DFT results

At the r2SCAN+rVV10 level, AmI6Na3 (C2, #5) shows a magnetization M of 0.00 μB per atom.

At the r2SCAN meta-GGA level, MnTi2Zr (Immm, #71) shows a shortest Ti–Mn bond length of 2.50 Å and a shortest Zr–Mn bond length of 2.79 Å.

At the r2SCAN+rVV10 level, C5H9NO (P21/c, #14) shows a per-atom electron population of the occupied C(2p) states of 2.8, a centroid of the occupied C 2p PDOS (E_VBM = 0) of -4.83 eV, a per-atom electron population of the occupied H(1s) states of 0.7, a centroid of the occupied H 1s PDOS (E_VBM = 0) of -4.81 eV, a per-atom electron population of the occupied O(2p) states of 4.7 and a centroid of the occupied O 2p PDOS (E_VBM = 0) of -2.68 eV.

At the r2SCAN meta-GGA level, ClO2PuSr (P21/m, #11) shows an average electron effective mass of 5.40 m₀.

At the r2SCAN+U level, F7Li4Ti (Imm2, #44) shows a hole mass parallel to the c-axis of 38 m₀.

At the r2SCAN meta-GGA level, YCr6Ge6 (Amm2) shows a largest sphere-integrated spin magnetic moment of 2.83 Bohr magnetons.

At the r2SCAN meta-GGA level, O11P2SrTa2 (R-3m, #166) shows an electric field gradient V_zz at Sr of -3.52 ×10²¹ V/m², a quadrupole asymmetry parameter for strontium of 0.00, an abs(C_Q) for Sr of 25.9 MHz, a highest Sr NQR frequency of 4.32 MHz, an electric field gradient V_zz at Ta of -8.74 ×10²¹ V/m² and a quadrupole asymmetry parameter for tantalum of 0.00.

According to r2SCAN meta-GGA, Y2RhIrIn4 (Amm2) has an optical absorption per unit volume of a small spherical particle in water between 400 and 700 nm of 15 μm²/μm³ and an optical absorption per unit volume of a small spherical particle in water between 700 and 1350 nm of 6.4 μm²/μm³.

At the r2SCAN meta-GGA level, AsFrO8P2 (P-3, #147) shows an E(VB) − E(VB−1) of 0.00 eV.

According to r2SCAN meta-GGA, Sc4PdTe (Pnma) has an atomic volume of 21.9 Å³ per atom.

According to r2SCAN+rVV10, C6H4N2O7U (C2, #5) has a magnetization M of 0.00 μB per atom.

According to r2SCAN+U+rVV10, Cs2MgMnCl6 (Fm-3m) has a shortest Mg–Cl bond length of 2.52 Å, a shortest Mn–Cl bond length of 2.55 Å and a shortest Cs–Cl bond length of 3.58 Å.